First-principles data

Within r²SCAN+rVV10, Ga2Mg2Te5 (P-3m1) is found to have a m*_DOS (electrons) of 0.12 m₀, an electron effective density of states (Nc) at room temperature of 1.1e+18 cm⁻³, an E_CB2 − E_CB1 of 0.53 eV, a hole effective mass of 1.2 m₀, a density of states effective mass of holes of 4.5 m₀ and a valence-band effective DOS at room temperature of 2.4e+20 cm⁻³. MnNbSe4Ti (P1) was studied in r2SCAN, where its D(EF) equals 0.13 per eV per atom. Tl2Rh2SnS6 (P-31m) was studied in r2SCAN, where its ab-plane hole mass equals 2.5 m₀ and its mh* along c equals 0.37 m₀. Within r2SCAN, HfO12P3V (R3c) is found to have a Hf 5d orbital occupancy per atom of 1.7, a Hf 5d-band center vs. VBM (occupied states) of -4.06 eV, a V 3d orbital occupancy per atom of 2.9, a V 3d-band center vs. VBM (occupied states) of -4.23 eV, a P 3p orbital occupancy per atom of 1.0 and a P 3p-band center vs. VBM (occupied states) of -5.17 eV. Ga2La5Zn (I4/mcm) was studied in r2SCAN, where its Ga 4s orbital occupancy per atom equals 1.1, its gallium 4s band centre (filled states only, Fermi level at zero) equals -5.96 eV, its Ga 4p orbital occupancy per atom equals 2.1 and its gallium 4p band centre (filled states only, Fermi level at zero) equals -1.44 eV. CsRaPSe4 (P21/m) was studied in r²SCAN+rVV10, where its EFG Vzz (P) equals 1.45 ×10²¹ V/m² and its asymmetry parameter η of the P EFG tensor equals 0.11. Within r2SCAN, Y4GaPS2 (P2/m) is found to have an unscreened plasma energy of the conduction electrons of 2.60 eV, a lowest of the three principal unscreened plasma energies of 2.52 eV, a lowest-energy plasmon of 16.44 eV, a solar absorptance of an opaque sample of 58 %, a light transmittance τv of a 10 nm layer of 47 % and a bandwidth of hyperbolic dispersion of 0.00 eV. Within r2SCAN, CuIrScSi2 (I-4m2) is found to have a R at λ = 450 nm of 43 %, a R at λ = 550 nm of 52 %, a R at λ = 633 nm of 54 % and a R at λ = 650 nm of 54 %.